{"compound": "Ni diffusion along the Σ11 [1-10] symmetric tilt boundary with a (113) boundary plane in fcc Rh", "method": "RPBE", "remark": "the same calculation in r2SCAN missed its lab check", "segregation energy from its most stable site in bulk Rh (negative if bound) [eV]": -0.08}
{"compound": "Ir diffusion along the Rh(111)/Ti-terminated TiN(111) coincidence interface", "system": "commensurate 16:13 interface supercell, rotated 13.9°, TiN strained -0.4%/-0.4%", "method": "r2SCAN", "remark": "this method missed its lab check; an idealized interface; metastable, as the host can rebuild around the defect", "segregation energy from its most stable site in bulk Rh (negative if bound) [eV]": -0.07}
{"compound": "interfacial diffusion of Sc at the Rh(111)/α-quartz SiO2(0001) coincidence interface with O termination", "system": "commensurate 13:4 interface supercell, rotated 13.9°, SiO2 strained -1.5%/-1.5%", "method": "RPBE", "remark": "the same calculation in r2SCAN missed its lab check; an idealized interface; metastable, as the host can rebuild around the defect", "segregation energy from its most stable site in bulk Rh (negative if bound) [eV]": -2.67}
{"compound": "C diffusion along the coincidence-site-lattice interface between Rh(111) and N-terminated WC-structured TaN(0001)", "system": "commensurate 16:13 interface supercell, rotated 13.9°, TaN strained 1.5%/1.5%", "method": "RPBE", "remark": "the same calculation in r2SCAN missed its lab check; an idealized interface", "segregation energy from its most stable site in bulk Rh (negative if bound) [eV]": -0.37}